compound, symmetry, method, remark, volume [Å³ per atom]
Au₆LiAgZn₄, I4/mmm, PET-OMAD-S (machine-learned potential), doubtful: it relaxed to a cell whose proportions differ from the given one's by over 8%, 15.5
Hf2PdSi2, Immm, r²SCAN+D3(BJ), -, 16.2
Ta₂Al, Cmcm, r²SCAN, -, 17.2
BiY₃Se₆, Pm, HSE06+D3(BJ), -, 27.0
PdNiGa₂, P4/mmm, PBEsol, -, 13.1
Na₃TaS₂Se₂, Fmm2, r²SCAN, -, 24.7
Ir5CuAl4, P4/mmm, PET-OMat-S (machine-learned potential), -, 13.6
BaNi₂As₂, C2/m, r²SCAN, -, 20.1
HfSn₃S₄Se₄, P3m1, SCAN+rVV10, -, 24.7
Cd₃In₃Bi₃SeS₂, Cm, LDA, -, 30.9
TlBiF4, R-3m, WC, -, 18.0
ZnAgAl₂, P4/mmm, r²SCAN, -, 16.0